First-principles data

Si(001)-2x1 with a chemisorbed H layer, band of the rock of SiH2 bonded to two Si (mixed with the rock of GeH2 bonded to two Si; one mode per cell) at the reacting site before the step H* + H* → H2(g) (with both atoms from the first of two neighbouring top atoms that aren't dimerised (SiH-H and GeH-H); each site atom also has an outer H), cell area 2.4 nm² by rev-vdW-DF2 (remark: not checked against measurements; less sure, as it couples to atoms that were held) => IR intensity per cell with the field normal to the surface 0.1 km/mol
hydroxylated α-cristobalite SiO<sub>2</sub>(101) (single silanols, 4.9 OH/nm²), band of the Si-O stretch of OH bonded to Ga and Si (mixed with the motion of the slab's own bonds; one mode per cell) at the reacting site after the step O-H* + GaMe3 → O-GaMe2* + CH4, cell area 1.6 nm² by GGA-PBEsol (remark: not checked against measurements; the product may have lower forms) => IR intensity per cell with the field normal to the surface 44 km/mol